DFT results

2H-WSe2 (P63/mmc), N on Se's site next to a vacancy of Se, 2H polytype, at the measured lattice, charge +1, C3v symmetry, local vibrational mode: the highest of 2, 2-fold degenerate
functional: r2SCAN meta-GGA
isotope shift of the harmonic wavenumber (¹⁵N in place of ¹⁴N at the defect's N): -23.4 cm-1

alpha-quartz germanium(IV) oxide, (Si$_\text{Ge}$ + Al$_\text{Ge}$) complex, charge -1, C1 symmetry, local vibrational mode: the 11th highest of 11, in a phonon gap
functional: r2SCAN meta-GGA
remark: its lab check passed, but had no case like this; may lie within the host's longitudinal optical band
isotope shift of the harmonic wavenumber (³⁰Si in place of ²⁸Si at the defect's Si): -0.4 cm-1